{"formula": "RbAg2FeV2O8", "sg": "P-3", "xc": "r2SCAN+U shifted to the HSE06 gap", "refractive index at 589 nm (across c)": 2.24, "refractive index at 589 nm (along c)": 2.29}
{"formula": "V2MoPt", "sg": "P4/mmm", "xc": "r²SCAN", "site moments (V) [μB]": 1.08, "site moments (Mo) [μB]": -0.63, "site moments (Pt) [μB]": 0.15}